HSE06-D3(BJ)//r2SCAN+rVV10 run on Cl-covered Si(001)-2×1, reaction SiH3(g) + Cl* → SiH3Cl(g) (abstraction by a radical) at a surface Si atom, 2.36 nm² cell (remark: r2SCAN+rVV10 missed its lab check on barriers; a barrierless path may exist) finished: activation energy from the adsorbed state = 0.16 eV, relative energy of the transition state (zero = separated reactants) = -0.02 eV, reverse barrier height with respect to the products in their adsorbed state = 0.82 eV, overall reaction barrier, maximum energy rise from any state to a subsequent state, including product desorption = 0.33 eV
rev-vdW-DF2//r2SCAN+rVV10 run on α-cristobalite SiO2(101) with 4.9 single silanols per nm², etch step (*O)3Si(CH3) + H2O(g) → (*O)3Si(OH) + CH4(g) (H2O replacing CH3), 1.63 nm² cell (remark: r2SCAN+rVV10 missed its lab check on barriers) finished: activation energy from the adsorbed state = 2.23 eV, transition state energy ETS referenced to the free reactants = 1.57 eV, energy barrier for the back reaction from the adsorbed product complex = 2.80 eV